Calculations on Au2B in Pnnm, orthorhombic with HISS (remark: without LO-TO splitting) yield an ω_max(Γ) of 551 cm^-1.
Calculations on KAlS2 in I-42d, tetragonal with r2SCAN+rVV10 yield a V/N of 24 Å³/atom.
Calculations on Al5P2AsSb2 in R3m with PET-OMAD-S (machine-learned potential) yield a heat of formation of -0.3 eV/atom.
With DFT-PBEsol, we obtain for MgZn2WO6 in R3, rhombohedral a heat of formation of -2.0 eV/atom.